Simulation summary

bare In₀.₅Ga₀.₅As(110) surface, C atom (bonded to 3 F and C; one of 2 alike) of intact adsorbed hexafluoroacetylacetone (enol), 0.69 nm⁻² coverage by PBEsol ΔSCF on r2SCAN+rVV10 geometries (remark: not checked against measurements; the alloy is an ordered stand-in; less sure, as electrons probably drifted into a level that the hole pulls down) => C 1s chemical shift relative to C bonded to 3 F and C in gas-phase Hhfac, mean of 2 such atoms -2.30 eV
SiO₂(101) (α-cristobalite, single SiOH: 4.9 nm⁻²), C atom (in CH3Cl3W; bonded to 3 H and W) of the adsorbed product of the step O-WCl4* + AlMe3 → O-WMeCl3* + AlMe2Cl (earlier: WCl5 binds at O-H and loses Cl as HCl), 0.61 nm⁻² coverage by PBEsol ΔSCF on r2SCAN+rVV10 geometries (remark: not checked against measurements; the product may have lower forms) => C 1s XPS chemical shift vs. gas-phase Al(CH3)3 (its C bonded to 3 H and Al) -0.05 eV
Mo(110) with half a monolayer of O adsorbed at three-fold hollows in a (2×1) pattern, C atom (bonded to 2 H, O and C; C-O 1.44 Å, C-C 1.51 Å; one of 2 alike) of intact adsorbed Si(OEt)4, 0.89 nm⁻² coverage by r2SCAN ΔSCF on r2SCAN+rVV10 geometries (remark: not checked against measurements; at best metastable, as a reacted form is lower; the hole is probably overscreened in this small cell) => core-level C 1s binding-energy shift (relative to C bonded to 2 H, O and C in gaseous Si(OEt)4, after adding the adsorbate-free surface's work function) -0.05 eV, final-state (screening) part of the C 1s shift (relative to C bonded to 2 H, O and C in gaseous Si(OEt)4, after adding the adsorbate-free surface's work function) -1.32 eV
aminated (001) surface of monoclinic HfO₂ with 3.8 bridging NH₂ and 3.8 bridging OH groups per nm², C atom (bonded to 3 H and C; one of 2 alike) of intact adsorbed iPrOH, 0.95 nm⁻² coverage by HSE06 ΔSCF on r2SCAN+rVV10 geometries (remark: not checked against measurements; the surface is metastable, as it has a lower form) => C 1s CLS referenced to C bonded to 3 H and C in the free iPrOH molecule, mean of 2 such atoms -0.39 eV